First-principles data

| Crystal | System | Functional | Remark | Result |
|---|---|---|---|---|
| gaseous [ZnBr2]2 | name: zinc dibromide dimer | ωB97M-V//ωB97X-D3(BJ) | - | first vertical ionization energy 10.39 eV |
| gaseous HfF4 | name: hafnium tetrafluoride | B2GP-PLYP-D3(BJ)//ωB97X-D3(BJ) | not checked against measurements | first vertical ionization energy 14.96 eV; adiabatic ionization energy 14.25 eV; AEA 0.40 eV; anion vertical electron detachment energy (VEDE) 2.09 eV |
| gaseous TeEtCl | name: chloro(ethyl)tellurium | ωB97M-V//ωB97X-D3(BJ) | not checked against measurements | first vertical ionization energy 8.27 eV; adiabatic ionization energy 8.21 eV; E(neutral) − E(anion) with both at the neutral equilibrium geometry 0.35 eV; AEA 1.50 eV; anion vertical electron detachment energy (VEDE) 2.58 eV |
| gaseous CBr2I2 | name: dibromodiiodomethane | r2SCAN-D4//ωB97X-D3(BJ) | this method's mean absolute error is over its lab check's limit | first vertical ionization energy 8.83 eV |
| gaseous MoCl4(NCMe) | name: (acetonitrile)tetrachloromolybdenum | ωB97M-V//ωB97X-D3(BJ) | not checked against measurements | first vertical ionization energy 8.37 eV; adiabatic ionization energy 8.24 eV; E(neutral) − E(anion) with both at the neutral equilibrium geometry 1.74 eV; AEA 2.57 eV; anion vertical electron detachment energy (VEDE) 3.26 eV |
| gaseous GaMe2Br | name: bromodimethylgallium | B2GP-PLYP-D3(BJ)//ωB97X-D3(BJ) | - | first vertical ionization energy 9.73 eV |
| gaseous GaClBr | name: bromochlorogallium | PBE0-D3(BJ)//ωB97X-D3(BJ) | not checked against measurements | first vertical ionization energy 9.10 eV; adiabatic ionization energy 8.01 eV; E(neutral) − E(anion) with both at the neutral equilibrium geometry 2.36 eV; AEA 3.01 eV; anion vertical electron detachment energy (VEDE) 3.53 eV |
| gaseous GeCl2(py) | name: dichloro(pyridine)germanium | ωB97M-V//ωB97X-D3(BJ) | not checked against measurements | first vertical ionization energy 8.78 eV; adiabatic ionization energy 8.07 eV; E(neutral) − E(anion) with both at the neutral equilibrium geometry 0.55 eV; AEA 1.07 eV; anion vertical electron detachment energy (VEDE) 1.42 eV |
| gaseous GaEt2Cl | name: chlorodiethylgallium | ωB97M-V//ωB97X-D3(BJ) | - | first vertical ionization energy 9.45 eV |
| gaseous SiMe3(StBu) | name: (tert-butanethiolato)trimethylsilane | PBE0-D3(BJ)//ωB97X-D3(BJ) | not checked against measurements | first vertical ionization energy 8.23 eV; adiabatic ionization energy 7.95 eV; adiabatic electron affinity (anion is a weakly bound complex of fragments) 0.12 eV; E(neutral) − E(anion) at the optimised anion geometry (weakly bound fragments) 2.78 eV |
| gaseous RuI2(CO)4 | name: tetracarbonyldiiodoruthenium | PBE0-D3(BJ)//ωB97X-D3(BJ) | not checked against measurements | first vertical ionization energy 8.29 eV; ionization energy (adiabatic, cation rearranged) 7.98 eV; adiabatic electron affinity (anion is a weakly bound complex of fragments) 1.72 eV |
| gaseous P(SH) | name: (sulfanyl)phosphorus | ωB97M-V//ωB97X-D3(BJ) | not checked against measurements; a ground state's spin is unsure | first vertical ionization energy 8.31 eV; adiabatic ionization energy 8.16 eV; E(neutral) − E(anion) with both at the neutral equilibrium geometry 1.27 eV; AEA 1.35 eV |
| gaseous FeCpEt(CO) | name: carbonyl(cyclopentadienyl)(ethyl)iron | B2GP-PLYP-D3(BJ)//ωB97X-D3(BJ) | not checked against measurements; a ground state's spin is unsure; spin-contaminated | first vertical ionization energy 7.25 eV; adiabatic ionization energy 7.29 eV |
| gaseous CoH2F | name: fluorodihydridocobalt | PBE0-D3(BJ)//ωB97X-D3(BJ) | not checked against measurements; the double hybrid and the other functionals disagree; a ground state's spin is unsure; a species has a lower, rearranged form | first vertical ionization energy 9.83 eV |
| gaseous LaCl3(C2H4) | name: trichloro(ethylene)lanthanum | PBE0-D3(BJ)//ωB97X-D3(BJ) | not checked against measurements | first vertical ionization energy 10.35 eV; adiabatic ionization energy 9.34 eV; E(neutral) − E(anion) with both at the neutral equilibrium geometry 1.02 eV; AEA 1.88 eV; anion vertical electron detachment energy (VEDE) 2.76 eV |
| gaseous Ru(allyl)(cod) | name: (allyl)(1,5-cyclooctadiene)ruthenium | ωB97M-V//ωB97X-D3(BJ) | not checked against measurements | first vertical ionization energy 6.77 eV; adiabatic ionization energy 6.20 eV; E(neutral) − E(anion) with both at the neutral equilibrium geometry 0.83 eV; AEA 1.14 eV; anion vertical electron detachment energy (VEDE) 1.81 eV |
| gaseous AuCl(PH3) | name: chloro(phosphine)gold | CCSD(T)//ωB97X-D3(BJ) | not checked against measurements | first vertical ionization energy 9.63 eV; adiabatic ionization energy 9.54 eV; E(neutral) − E(anion) with both at the neutral equilibrium geometry 0.36 eV |
| gaseous GaBr3(PMe3) | name: tribromo(trimethylphosphine)gallium | r2SCAN-D4//ωB97X-D3(BJ) | not checked against measurements | first vertical ionization energy 8.86 eV; adiabatic ionization energy 8.69 eV; AEA 0.96 eV; anion vertical electron detachment energy (VEDE) 2.42 eV |
| gaseous B(NH2)2 | name: diamidoboron | B2GP-PLYP-D3(BJ)//ωB97X-D3(BJ) | not checked against measurements | first vertical ionization energy 7.77 eV; adiabatic ionization energy 5.78 eV; AEA -0.02 eV; anion vertical electron detachment energy (VEDE) 0.17 eV |
| gaseous GeH2(SiH3) | name: dihydrido(silyl)germanium | ωB97M-V//ωB97X-D3(BJ) | not checked against measurements | first vertical ionization energy 8.11 eV; adiabatic ionization energy 7.41 eV; E(neutral) − E(anion) with both at the neutral equilibrium geometry 1.21 eV; AEA 2.00 eV; anion vertical electron detachment energy (VEDE) 2.64 eV |
| gaseous ZnHPh | name: hydrido(phenyl)zinc | B2GP-PLYP-D3(BJ)//ωB97X-D3(BJ) | not checked against measurements | first vertical ionization energy 9.08 eV; adiabatic ionization energy 8.80 eV |
| gaseous ReI | name: rhenium monoiodide | ωB97M-V//ωB97X-D3(BJ) | not checked against measurements; a ground state's spin is unsure | first vertical ionization energy 7.62 eV; adiabatic ionization energy 7.49 eV; AEA 2.12 eV |
| gaseous Si2H4 | name: disilene | B2GP-PLYP-D3(BJ)//ωB97X-D3(BJ) | - | first vertical ionization energy 7.93 eV; adiabatic ionization energy 7.79 eV; AEA 1.15 eV |
| gaseous GeCl2Br | name: bromodichlorogermyl radical | r2SCAN-D4//ωB97X-D3(BJ) | not checked against measurements | first vertical ionization energy 9.42 eV; adiabatic ionization energy 8.45 eV; E(neutral) − E(anion) with both at the neutral equilibrium geometry 2.82 eV; AEA 3.71 eV; anion vertical electron detachment energy (VEDE) 4.24 eV |